Computed values

optB88-vdW run on Ge2STe (R3m), -1.5% biaxial strain in the (0001) plane finished: energy relative to the unstrained cell = 3.109 meV/atom, mean in-plane stress, positive in tension = -1.287 GPa
PET-OMat-S (machine-learned potential) run on BaLa2Ir (R-3m), +0.5% biaxial strain in the (0001) plane finished: energy relative to the unstrained cell = 0.351 meV/atom, mean in-plane stress, positive in tension = 0.274 GPa
PBEsol run on rhombohedral B6LaY2 (R-3m), under biaxial strain of +2% in the (0001) plane (remark: doubtful) finished: energy relative to the unstrained cell = 6.878 meV/atom
PET-OMat-S (machine-learned potential) run on Co2NiAl (Fm-3m), -1.6% uniaxial strain along [111] finished: energy relative to the unstrained cell = 3.430 meV/atom, uniaxial stress, positive in tension = -6.210 GPa
r2SCAN run on triclinic Al4CaMg4N8Sr (P1), under biaxial strain of +1.5% in the (001) plane finished: energy relative to the unstrained cell = 4.520 meV/atom, mean in-plane stress, positive in tension = 4.076 GPa
PET-OMat-S (machine-learned potential) run on Pt6ZnSb (P4/mmm), -1.2% biaxial strain in the (001) plane finished: energy relative to the unstrained cell = 3.015 meV/atom, mean in-plane stress, positive in tension = -2.615 GPa
r2SCAN run on trigonal Ge2Se5Sn4Te (P3m1), strained +1.5% in shear between [1-100] and [11-20] finished: energy relative to the unstrained cell = 0.566 meV/atom, shear stress = 0.446 GPa
PET-MAD-S 1.6 (machine-learned potential) run on tetragonal GePd2 (P4/nmm), under biaxial strain of +2.4% in the (001) plane, other dimensions fixed finished: energy relative to the unstrained cell = 17.28 meV/atom, mean in-plane stress, positive in tension = 6.981 GPa
AM05 run on tetragonal AlHf2NbO8 (I-4m2), under biaxial strain of -2.4% in the (001) plane finished: energy relative to the unstrained cell = 17.30 meV/atom, mean in-plane stress, positive in tension = -9.382 GPa
r2SCAN run on palmierite-type O8Sr3V2, under biaxial strain of +3% in the (0001) plane, other dimensions fixed finished: energy relative to the unstrained cell = 12.38 meV/atom, mean in-plane stress, positive in tension = 4.693 GPa
PET-MAD-S 1.6 (machine-learned potential) run on IrAsTe (Pca21), -0.75% uniaxial strain along [010] finished: energy relative to the unstrained cell = 0.772 meV/atom, uniaxial stress, positive in tension = -1.696 GPa
PBEsol run on orthorhombic Al2O5Ti (Pnnm), under biaxial strain of +2% in the (010) plane (remark: doubtful: two programs disagree under PBEsol) finished: energy relative to the unstrained cell = 7.411 meV/atom